Calculated properties

[PBE+D3(BJ)] hexagonal AlBN2 (P-6m2, hexagonal), at 1.5 GPa: a-axis lattice constant = 2.864 Å, ρ_calc = 2.357 g cm⁻³, mean nearest-neighbor separation = 1.653 Å, minimum first-shell distance around Al = 1.653 Å, distance from aluminum to the furthest atom in its first coordination sphere = 1.653 Å, relative volume variation = -5.080 %
[DFT-LDA] tetragonal RbGaCuN2 (P-4m2, tetragonal): a-axis lattice constant = 3.656 Å, lattice parameter c = 6.166 Å, ρ_calc = 4.973 g cm⁻³, mean nearest-neighbor separation = 2.180 Å, minimum first-shell distance around Ga = 1.992 Å, distance from gallium to the furthest atom in its first coordination sphere = 1.992 Å